Calculated properties

SrSiV₂O₈ in P3̄; HSE06; enthalpy of formation: -2.70 eV per atom
ordered Sn₀.₃₇₅Si₀.₆₂₅ in P3m1; PET-MAD-S 1.6 (machine-learned potential); enthalpy of formation: 0.19 eV per atom